Simulation summary

Calculations on Ag2HgSiSe3S in Cm (temperature: 300, carriers: electrons, doping: 19) with r²SCAN yield an n-type power factor anisotropy at room temperature (AMSET, best-axis peak over worst-axis value at the same doping) of 1.7, a zT_max (n-type, 300 K, assumed κ_lat) of 0.06, a conduction-band deformation potential of 5.5 eV, a high-frequency dielectric constant used as input to AMSET of 8.2 and a relative permittivity εr (static, AMSET input) of 14.3.
Calculations on CdSc2O4 in Fd-3m with r²SCAN+rVV10 yield a crystal density of 4.90 g/cm^3, a formation energy ΔEcp relative to the most competing phases of 11 meV atom⁻¹ and a cohesive energy Ec of 6.18 eV per atom.